DFT results

| Compound | Symmetry | System | Theory | Remark | Defect formation energy [eV] |
|---|---|---|---|---|---|
| Mg2Hg3STe4 | Cm | neutral S-on-Te antisite (site 2 of 4), 30-atom cell, from the pure elements | revPBE | doubtful: it includes the strain energy of another functional's geometry | -0.16 |
| Hf4C3N | R-3m | neutral C vacancy (site 1 of 2), 32-atom cell, from the pure elements | DFT-PBEsol | - | 2.00 |
| CaMnSi | P4/nmm | neutral silicon-on-manganese antisite defect (SiMn), pure-element reservoirs, 24-atom supercell | MACE-MPA-0 (machine-learned potential) | doubtful: it relaxed to a cell whose proportions differ from the given one's by over 8% | 0.62 |
| ZrTiN2 | P4/mmm | neutral Zr vacancy, 32-atom cell, from the pure elements | DFT-PBE | doubtful: it includes the strain energy of another functional's geometry | 3.29 |
| ordered Sb<sub>2</sub>Se<sub>1.5</sub>Te<sub>1.5</sub> | Pm | neutral tellurium-on-selenium antisite defect (TeSe) (site 1 of 6), pure-element reservoirs, 40-atom supercell | SevenNet-l3i5+D3(BJ) (machine-learned potential) | - | 0.27 |
| dolomite CaMgC2O6 | R-3 | neutral C vacancy, 40-atom cell, from the pure elements | MACE-MPA-0 (machine-learned potential) | - | 9.52 |
| GeO<sub>8</sub>SiSn<sub>2</sub> | P2 | neutral germanium-on-silicon antisite defect (GeSi), pure-element reservoirs, 48-atom supercell | PET-OMat-S (machine-learned potential) | - | 2.81 |
| HfO<sub>4</sub>W | P4/mmm | neutral missing oxygen atom (VO), pure-element reservoirs, 24-atom supercell | DFT-PBE | - | 2.99 |
| Hf<sub>3</sub>SSe<sub>2</sub>Te<sub>3</sub> | - | neutral selenium-on-tellurium antisite defect (SeTe) (site 3 of 3) in a sheet, pure-element reservoirs, 27-atom supercell | DFT-PBE | - | -0.75 |
| C<sub>3</sub>Ge<sub>2</sub>Pb | P3m1 | neutral lead-on-germanium antisite defect (PbGe) (site 2 of 2), pure-element reservoirs, 24-atom supercell | PET-OMat-S (machine-learned potential) | - | 1.84 |
| Hf<sub>3</sub>O<sub>8</sub>Sn | P3m1 | neutral missing oxygen atom (VO) (site 4 of 4), pure-element reservoirs, 36-atom supercell | DFT (LDA) | - | 3.96 |
| H<sub>3</sub>ISr<sub>2</sub> | P-3m1 | neutral missing hydrogen atom (VH) (12-fold site), pure-element reservoirs, 24-atom supercell | DFT-PBE | - | 0.90 |
| CdMgO<sub>3</sub>Zn | Cm | neutral missing oxygen atom (VO) (next to 2 Cd, 1 Mg and 1 Zn), pure-element reservoirs, 36-atom supercell | DFT (LDA) | doubtful: it includes the strain energy of another functional's geometry | 3.26 |
| HfO<sub>2</sub> | Pca2<sub>1</sub> | neutral missing hafnium atom (VHf), 24-atom supercell, O-rich conditions | MACE-MPA-0 (machine-learned potential) | - | 4.83 |
| Al<sub>2</sub>B<sub>6</sub>Fe | C2/m | neutral boron-on-aluminum antisite defect (BAl), pure-element reservoirs, 27-atom supercell | MACE-MPA-0 (machine-learned potential) | - | 1.84 |
| WTiC2 | P-6m2 | neutral Ti vacancy, 32-atom cell, from the pure elements | PET-OMat-S (machine-learned potential) | - | 5.08 |
| Hf<sub>2</sub>MoN<sub>4</sub>Nb | P-6m2 | neutral missing nitrogen atom (VN) (next to 3 Hf and 3 Nb), pure-element reservoirs, 32-atom supercell | PET-MAD-S 1.6 (machine-learned potential) | - | 2.88 |
| wurtzite AlN | - | neutral nitrogen self-interstitial (N<sub>i</sub>), 48-atom supercell, Al-rich conditions | PET-OMat-S (machine-learned potential) | - | 7.43 |
| BTa | Fm-3m | neutral missing tantalum atom (VTa), 32-atom supercell, Ta-rich conditions | DFT-r2SCAN | - | 7.09 |
| BaO<sub>6</sub>SrTi<sub>2</sub> | Cm | neutral missing titanium atom (VTi) (site 2 of 2), pure-element reservoirs, 30-atom supercell | DFT-PBEsol | - | 14.95 |
| Ca2MgCdN2I2 | Cmm2 | neutral Mg-on-Cd antisite, 32-atom cell, from the pure elements | DFT-PBEsol | - | -1.28 |
| Ru<sub>3</sub>Ta | Pm-3m | neutral missing ruthenium atom (VRu), 32-atom supercell, Ta-rich conditions | DFT-PBEsol | - | 2.35 |
| InGaAlSb3 | P3m1 | neutral In vacancy, 24-atom cell, from the pure elements | r2SCAN+rVV10 | doubtful: it includes the strain energy of another functional's geometry | 2.25 |
| C<sub>2</sub>N<sub>3</sub>Nb<sub>3</sub>W<sub>2</sub> | P3m1 | neutral missing carbon atom (VC) (site 1 of 2), pure-element reservoirs, 40-atom supercell | r2SCAN+rVV10 | doubtful: it includes the strain energy of another functional's geometry | 3.42 |